Computed values

Si (silicon), substitutional indium atom (In_Si), with the pure elements as reservoirs by rev-vdW-DF2 with HSE06 band edges (remark: not checked against measurements) => formation energy ΔEf with the Fermi level at the center of the bandgap 1.57 eV, equilibrium charge state for a mid-gap Fermi level -1 e